Calculated properties

With PET-OMat-S (machine-learned potential), we obtain for BaAu2Ga2 (space group I4/mmm) a B0 of 56 GPa. With PBEsol, we obtain for a strontium substitutional on yttrium (12-fold site) in monoclinic Y4CuIn (space group P21/m) (1/16 substitution) an electronic density of states near the Fermi level (within about 0.4 eV) of 1.052 states/eV per atom. Calculations on tetragonal strontium zinc tungstate(100) surface (space group I4/m) (8.3 Å thick film) with r2SCAN yield a CBM depth below vacuum of 3.1 eV. Calculations on tetragonal Nb5Se4(001) surface (space group I4/m) (3.4 Å thick film) with HSE06 (remark: doubtful: it includes the strain energy of another functional's geometry) yield a surface energy σ of 1.3 J/m^2. With r2SCAN, we obtain for neutral interstitial oxygen in rhombohedral KCdN3O6 (space group R3) (33-atom supercell, referenced to the pure elements) an E_form of -0.2 eV. With r2SCAN+D3(BJ)-ATM, we obtain for trigonal GaAl2P3(10-10) surface (space group P31m) (17.3 Å thick film) a surface energy σ of 1.0 J/m^2. Calculations on a neutral germanium-on-tellurium antisite defect (site 1 of 5) in monoclinic ordered GeS0.375Te0.625 (space group Pm) (32-atom supercell, referenced to the pure elements) with r2SCAN (remark: doubtful: it includes the strain energy of another functional's geometry) yield an E_form of 1.2 eV. Calculations on monoclinic LaRuSi2(010) surface (space group P21/m) (8.2 Å thick film) with r2SCAN+SOC yield a WF of 3.6 eV. Calculations on a neutral nickel-on-indium antisite defect in hexagonal YNi2In (space group P63/mmc) (32-atom supercell, referenced to the pure elements) with PBEsol yield an E_form of 1.0 eV. With SCAN+rVV10, we obtain for the (10-11) surface of Li2CaAg2As2 (space group R-3m) (7.5 Å film) a CBM depth below vacuum of 3.3 eV. Calculations on tetragonal Zr2N(001) surface (space group I41/amd) (11.9 Å thick film) with HSE06 yield a WF of 3.3 eV. Calculations on neutral interstitial hydrogen in trigonal TaPtSSe3 (space group P3m1) (24-atom supercell, referenced to the pure elements) with r2SCAN+rVV10 yield an E_form of 0.3 eV. Calculations on orthorhombic ferrous sulphate(100) surface (space group Pmn21) (11.9 Å thick film) with PBEsol+DMFT (remark: not the ground state) yield a calculated energy gap of 4.7 eV. Calculations on a germanium substitutional on silicon (10-fold site) in orthorhombic Y5Si3 (space group Fmmm) (1/12 substitution) with PBEsol yield a ΔE_sub of -0.3 eV. Calculations on tetragonal tantalum mononitride(110) surface (space group I41md) (17.4 Å thick film) with r2SCAN yield a surface energy σ of 3.2 J/m^2. Calculations on Ti4Mn3Ir (space group Pmmm) with PBEsol yield a calculated energy gap of 0.0 eV.